DFT results

* ordered Ba0.25Sr0.75O (space group Pm-3m): rSCAN (remark: doubtful: it includes the strain energy of another functional's geometry) enthalpy of mixing ΔH_mix from the Fm-3m end members SrO and BaO 47.69 meV per atom
* ordered Ba0.75Sr0.25O (space group Pm-3m): LDA (remark: doubtful: the cell and its end members may not have kept one structure) enthalpy of mixing ΔH_mix from the Fm-3m end members SrO and BaO 40.55 meV per atom